{"compound": "amorphous oxide with a metal composition of In:Ga:Zn = 4:1:1", "system": "O atom (bonded to 2 In and 1 Ga; to 3 In without the defect; 3.26 Å from the defect) at interstitial H (charge +1; as a hydroxyl; nearest metals Ga at 2.7 Å, Ga at 2.7 Å, In at 2.8 Å, In at 2.8 Å and In at 3.0 Å)", "method": "r²SCAN", "remark": "such values missed their lab check; a learned potential made the glass; the sign means little, as η is near 1", "¹⁷O quadrupolar coupling constant C_Q [MHz]": 2.89, "η (EFG)": 0.93}
{"compound": "a free-standing (010) film of 6 cation layers cut from polar orthorhombic (Pca21) ZrO2", "system": "polar axis c, with 2 HF taken up on each face per 27 Å² cell", "method": "r2SCAN+rVV10", "remark": "not checked against measurements", "cation sublattice layer spacing L1–L2 (L1 at the surface, both faces averaged) [angstrom]": 2.324, "cation sublattice layer spacing L2–L3 (L1 at the surface, both faces averaged) [angstrom]": 2.707, "cation sublattice layer spacing L3–L4 (L1 at the surface, both faces averaged) [angstrom]": 2.349}